Calculated properties

An O atom (bonded to 1 In, 1 Ga and 2 Zn; to 1 Ga and 2 Zn without the defect; 3.66 Å from the defect) at interstitial H (charge -1; as a hydroxyl; nearest metals Zn at 2.5 Å, Zn at 2.5 Å, Ga at 2.6 Å, Ga at 2.6 Å and Ga at 2.9 Å) in non-crystalline In–Ga–Zn oxide with [In]:[Ga]:[Zn] = 1:2:1 was studied in LAK on r2SCAN geometries (remark: such values missed their lab check; a learned potential made the glass; metals trap two of the electrons, and in HSE06 such forms are almost never as stable as charge +1; includes a lasting rearrangement of the glass; the sign means little, as η is near 1), where its ¹⁷O quadrupolar coupling constant C_Q equals -2.82 MHz.

Within HSE06 on r2SCAN geometries, an O atom (bonded to 1 Ga and 2 Zn; 2.65 Å from the defect) at an O vacancy holding two H (charge 0; as two H on metals; the missing O was bonded to 2 In and 2 Zn; nearest metals In at 2.0 Å, Zn at 2.1 Å, Zn at 2.2 Å, In at 2.9 Å and Ga at 3.1 Å) in non-crystalline In–Ga–Zn oxide with [In]:[Ga]:[Zn] = 1:1:4 (remark: such values missed their lab check; a learned potential made the glass) is found to have a ¹⁷O quadrupolar coupling constant C_Q of 5.01 MHz.

Within LAK on r2SCAN geometries, Pmc2₁ MgZnO2 with an Mo-for-Zn substitution level of 3.12% (6.6×10²⁰ cm⁻³) (ordered alloy, periodic array of neutral dopants, at the undoped r2SCAN lattice, site symmetry 1, no spin-orbit coupling) (remark: not checked against measurements; another form is close in energy, and other methods may prefer it) is found to have a Mo contribution to the conduction band minimum of 12 % and a minority-spin CBM minus majority-spin CBM of -0.054 eV.

Within r2SCAN+rVV10 on rev-vdW-DF2 geometries, an ordered monolayer of the sulfonic acid C18H38O3S (R-SO3H → RSO3* + ½ H2, R = octadecyl) on Rh(111) (clean surface) (3.22 molecules per nm², 1 per cell) (remark: not checked against measurements) is found to have a per-molecule reaction energy ΔEr (from the uncoated surface and gaseous reactant, ΔEr < 0 favorable) of -2.76 eV and a WF of the uncoated surface of 5.25 eV.

Within HSE06 on r2SCAN geometries, an O atom (bonded to 1 In, 1 Ga and 2 Zn; 2.79 Å from the defect) at interstitial H (charge -1; as H on metal; nearest metals In at 1.8 Å, In at 2.0 Å, Zn at 2.4 Å, Zn at 2.7 Å and In at 3.2 Å) in non-crystalline In–Ga–Zn oxide with [In]:[Ga]:[Zn] = 2:1:2 (remark: such values missed their lab check; a learned potential made the glass; usually not the lowest form at this charge) is found to have a ¹⁷O quadrupolar coupling constant C_Q of -2.04 MHz.

An O atom (bonded to 2 In and 2 Zn at 1.98 to 2.25 Å) in amorphous In-Ga-Zn oxide (In:Ga:Zn = 5:1:6) (defect-free, quenched sample 7) was studied in r²SCAN (remark: such values missed their lab check; a learned potential made the glass), where its ¹⁷O quadrupolar coupling constant C_Q equals -1.40 MHz and its electric-field-gradient (EFG) asymmetry η equals 0.70.

Within HSE, interstitial H near the a-La2O3/a-SiO2 interface (1.6 Å into the amorphous La2O3 from interface 2, bonded to 1 La + 1 O at charge +1, bonded to 3 La at charge -1) (remark: one site in one model; a metastable level; the H stays a proton, with its electrons on the stack's own atoms; this method missed its lab check) is found to have a 0/-1 CTL referenced to the VBM of amorphous SiO2 of 4.40 eV and a thermodynamic transition level (0/-1), energy below the conduction band minimum of amorphous SiO2 of 3.07 eV.

Within r2SCAN+rVV10 with HSE06 band edges + a hydrogenic model with r2SCAN's band mass, the point defect Ag_Ge in α-germanium selenide (space group Pnma, orthorhombic) (remark: less sure for a partly filled d or f shell; this method missed its lab check) is found to have a (0/-1) thermodynamic transition level above the valence band edge of 0.04 eV and a (0/-1) thermodynamic transition level below the conduction band edge of 1.31 eV.

The etch step (*Ge)(*GeH)2GeI + HI(g) → (*GeH)2GeI2 + *GeH (HI breaking the Ge-Ge back bond) on Ge(110) with a single hydrogen atom chemisorbed on each first-layer germanium atom (1.36 nm² cell) was studied in r2SCAN+rVV10 (remark: other bonds change too), where its zero-point energy correction to the barrier relative to the adsorbed reactant equals -0.03 eV, its ZPE correction to ETS (referenced to the separated reactants) equals -0.02 eV and its zero-point energy difference, product minus isolated reactants equals 0.06 eV.

An O atom (bonded to 1 In, 1 Ga and 1 Zn at 1.82 to 2.12 Å) in non-crystalline In–Ga–Zn oxide with [In]:[Ga]:[Zn] = 1:4:1 (defect-free, quenched sample 6) was studied in HSE06 on r2SCAN geometries (remark: such values missed their lab check; a learned potential made the glass; the sign means little, as η is near 1), where its ¹⁷O quadrupolar coupling constant C_Q equals -4.50 MHz.

An O atom (in C5HF6O2, which has no bond to the surface; bonded to C; accepting an H bond from N; one of 2 alike) of reacted hexafluoroacetylacetone (enol) (split into C5HF6O2 (with no bond to the surface) and H (on N)) on GaN(0001) surface with 3/4 of the topmost Ga atoms terminated by NH2 and the remaining 1/4 by NH3 (coverage 0.95 per nm²) was studied in r2SCAN ΔSCF on r2SCAN+rVV10 geometries (remark: not checked against measurements; the slab has an unscreened polarization field; other products may be lower), where its shift in O 1s binding energy from O bonded to C in gaseous Hhfac equals -3.66 eV, its initial-state part of the O 1s shift (relative to O bonded to C in gaseous Hhfac) equals -2.39 eV and its final-state part of the O 1s core-level shift relative to O bonded to C in gas-phase Hhfac equals -1.27 eV.

thermal ALD of RuAl on Al-terminated RuAl(100) from Ru(C6H6)(chd), then AlH3(N(CH3)3) (doses: 10 Pa for 2 s then 100 Pa for 10 s, with 5 s purges, chd: 1,3-cyclohexadiene) was studied in a mean-field microkinetic model on rev-vdW-DF2 (worse than guessing on published processes) (remark: this model missed its lab check; growth from the precursor alone may be false; the model has no sink for the precursor's carbon, so any that stays limits growth; some by-products' volatility is assumed; the cycles deposit an excess of the co-reactant's metal, off the film's composition, with solid Al4C3 favoured; the co-reactant alone keeps depositing its own metal), where its net number of Ru atoms deposited per unit area per cycle at 400 °C equals 0.63 atoms/nm².

Within r²SCAN, a Ga atom (bonded to 4 O; 3.41 Å from the defect) (the higher in coupling of 2 such) at an O vacancy with two H 4.0 and 5.8 Å away (charge +2; as one H on metal and a hydroxyl; the missing O was bonded to 3 Ga; the metals nearest to the vacant site are Ga at 2.1 Å, Ga at 2.2 Å, Ga at 2.6 Å, Ga at 2.8 Å and Ga at 3.0 Å) in amorphous In-Ga-O with In:Ga = 1:5 (remark: such values missed their lab check; a learned potential made the glass; includes a lasting rearrangement of the glass) is found to have a ⁷¹Ga quadrupolar coupling constant C_Q of -14.7 MHz and an electric-field-gradient (EFG) asymmetry η of 0.12.

Within rev-vdW-DF2, the surface reaction Si3H8_ad → SiH3SiHSiH3_ad + H_ad on Si-terminated MoSi2(112) (tetragonal phase) in the presence of 6.5 coadsorbed Br per nm² (1.24 nm² cell) (remark: the layer has a lower arrangement that the search missed; the surface itself rearranges; the layer rearranges into a higher form than its reference, and a lower one may exist) is found to have a r(Si···H) of the scissile bond in the transition structure of 2.15 Å, a ν‡ (magnitude of the imaginary frequency, fixed slab) of 449 cm^-1, a net charge on the adsorbate at the saddle point (Bader partitioning) of -0.26 e and a zero-point energy contribution to the forward activation barrier of -0.06 eV.

the gas-phase dissociative electron attachment e⁻ + Ni(dmae)2 → Ni(dmae) + dmae⁻ (dmae: 2-dimethylaminoethoxo) was studied in B2GP-PLYP-D3(BJ)//ωB97X-D3(BJ) (remark: not checked against measurements; spin-contaminated; an electronic state is unsure), where its thermochemical threshold at 0 K equals 3.50 eV.

gaseous TaCl4(NMe2) (name: tetrachloro(dimethylamido)tantalum) was studied in binary-encounter-Bethe (BEB) theory on G0W0 levels//ωB97X-D3(BJ) (remark: not checked against measurements), where its peak electron-impact total ionization cross section (TICS) equals 26.5 Å² and its electron kinetic energy at the ionisation cross-section peak (E_peak) equals 70 eV.

Within r²SCAN, Si on C's site near the interface of nitrided SiO2 on the polar faces of 4H-SiC (3.1 Å into the 4H-SiC from interface 2, the C face, (000-1), of 4H-SiC against nitrided SiO2, at a site bonded to 4 Si, Fermi level at the VBM of 4H-SiC, against Si and graphite) (remark: one site in one model; not checked against measurements) is found to have a ΔHf (q = 0) of 3.40 eV, a ΔHf (q = -1) of 5.61 eV and a ΔHf (q = -2) of 7.68 eV.

Within ωB97M-V/C-PCM//B3LYP-D4, OH⁻ attack on a Si(OH)F2-OSiH3 cluster representing SiO2 with Si–O bond rupture in aqueous medium (6 further explicit waters, etchant at 1 mol/L, associative path) (remark: this method missed its lab check; the change with temperature is unreliable) is found to have a lg(k/s⁻¹) per bond from Eyring theory at 80 °C and c(etchant) = 1 mol/L of 3.8.

P21/c-phase ZrO2 with 6.25% of the cation sites taken by Y and 3.12% of the anion sites taken by Cl (stress-free, one quasi-random Zr30Y2O62Cl2 cell) was studied in HSE (remark: not checked against measurements), where its calculated band gap (counting any defect levels) equals 5.19 eV.

Within rev-vdW-DF2, SiBrI3 adsorbed on the (110) facet of Mo5Si3 with Si as the terminating layer is found to have a shortest adsorbate-surface Si-Si bond length of 2.59 Å, a nearest-neighbour I_ads–Mo_surf distance of 2.81 Å, a bromine–silicon bond length in the adsorbate of 2.31 Å and a r_max(Si–I), adsorbate-internal bonds of 2.80 Å.

an O vacancy near the interface of HfO2 on Si(001) (6.5 Å into the amorphous HfO2 from interface 1, the upper (001) face of Si against HfO2) was studied in r²SCAN (remark: one site in one model; one charge is only metastable; the same calculation in HSE06 missed its lab check), where its E(+1/0) − EV, with EV of Si equals 1.14 eV.

Within HSE06 on r2SCAN+rVV10 geometries, polar orthorhombic (Pca21) HfO2 with Be on 3.12% of the cation sites and compensating vacancies on 1.56% of the O sites (clamped to the polar phase's (111) plane at 0% biaxial strain, in its own lowest orientation, one quasi-random Hf31BeO63 cell) (remark: not checked against measurements) is found to have a total energy difference with respect to the Pca2_1 ferroelectric film of 0.0 meV per formula unit.

Within transition-state theory on RPBE with r2SCAN+rVV10's prefactor, Nb_1 on Ta(100) (remark: the same calculation in r2SCAN+rVV10 missed its lab check on barriers) is found to have a k_hop per path along the easiest direction (T = 25 °C) of 0.028 s⁻¹, a k_hop per path along the easiest direction (T = 100 °C) of 18 s⁻¹, a k_hop per path along the easiest direction (T = 250 °C) of 29000 s⁻¹ and a k_hop per path along the easiest direction (T = 400 °C) of 1.7e+06 s⁻¹.

Within r2SCAN+rVV10//rev-vdW-DF2, the dissociation of adsorbed CH2CCH2O into adsorbed CHCCH2O and H on Co(0001) (remark: the same calculation in rev-vdW-DF2 missed its lab check) is found to have an activation barrier relative to the adsorbed reactant of 0.42 eV.